Computed values

La₂C₃N₆ (C2/m, no. 12) by r²SCAN → formation energy -0.92 eV/atom; vs observed: La2C3N6 (phase not stated): formation enthalpy = -229 kcal/mol (298 K)
Ti₁₂Zn₅MgO₃₀ (P1, no. 1) by r²SCAN → formation energy -2.95 eV/atom
TiAlLaSrO₆ (P4mm, no. 99) by r²SCAN → formation energy -3.52 eV/atom
In5Bi2 (C2/m) by r²SCAN+rVV10 → formation energy 0.04 eV/atom